BaPt₂CuGa₄ [R3̄m]
functional: PET-OMAD-S (machine-learned potential)
lowest zone-center optical phonon frequency (negative if imaginary): 41.59 1/cm

Nb₂CSSe [P3m1], nanosheet, 3 monolayers
functional: r²SCAN+D3(BJ)
remark: doubtful
electron work function: 5.2 eV